First-principles data

A neutral Zn-on-Mg antisite (site 3 of 3) in Mg3Cd3Zn2O8 (Amm2) (32-atom cell) was studied in r2SCAN, where its mean outward shift of the defect site's first shell of neighbours equals 0.009 Å and its largest shift of a host atom equals 0.112 Å.

Sn3GeO8 (Immm) was studied in HSE06, where its calculated band gap equals 2.98 eV.

NiCaO₃ (No. 167) was studied in PET-OMAD-S (machine-learned potential), where its volume equals 9.9 Å³/atom.

Within HSE06, Ba2Ca7Se3Te6 (Cm) is found to have a mean distance from Ca to its 6 nearest neighbours of 3.167 Å and a mean distance from Ba to its 6 nearest neighbours of 3.329 Å.

Hf4NiPtSi6 (Fmm2) was studied in r2SCAN, where its mean distance from Pt to its 3 nearest neighbours equals 2.278 Å.

Within HSE06, the Fe₄YAs₂ (100) surface (No. 136) (7.1 Å thin film) is found to have a calculated band gap of 0.00 eV.

The As_C defect in Y₂CBr₂ (No. 166) (1 out of 7) was studied in rVV10, where its substitution energy equals -1.43 eV.

Within PET-MAD-S 1.6 (machine-learned potential), the Hf_Sb defect in Cu₃SbS₄ (No. 31) (1 out of 4) is found to have a substitution energy of -3.98 eV.

The (010) surface of Sr2ZnGeN (P21/m) (5.6 Å film) was studied in HSE06, where its work function equals 2.59 eV.

The In_Si defect in CsSiP₂O₇F (No. 4) (1 out of 4) was studied in PBEsol+D3(BJ), where its net spin moment of the cell equals 0.996 μB and its largest spin moment on one atom equals 0.139 μB.

PtV2Se6 (C2/m) was studied in r²SCAN+D3(BJ), where its density of states within about 0.4 eV of the Fermi level equals 0.405 states/eV per atom, its spin polarisation near the Fermi level equals 56.26 % and its largest spin moment on one atom equals 1.356 μB.

The neutral V_Zr defect in PbFCl-type ZrOS (24-atom supercell) was studied in BLYP (remark: doubtful: the moment doesn't fit the electron count, so bands are partly filled on this k-mesh), where its net spin moment of the cell equals 0.673 μB and its largest spin moment on one atom equals 0.088 μB.

Within PBEsol+U, a neutral H interstitial in CoPbO6At (P312) (27-atom cell) (remark: doubtful: the run may have ended in a false, metastable or unconverged electronic or spin state) is found to have a net spin moment of the cell of 7.001 μB and a largest spin moment on one atom of 2.612 μB.

Zn₂MgK₃As₃O₁₂ (No. 5) was studied in HSE06, where its energy of mixing from KMgAsO4 and KZnAsO4 in the I-4 structure equals 0.016 meV/atom.

The N_C defect (site 1 of 4) in Si₈C₇Ge (No. 38) (1 out of 14) was studied in r2SCAN, where its substitution energy equals -0.25 eV.

A neutral Se vacancy (site 4 of 5) in Cd2Zn3Se5 (R3m) (40-atom cell, from the pure elements) was studied in PBEsol, where its formation energy equals 2.37 eV.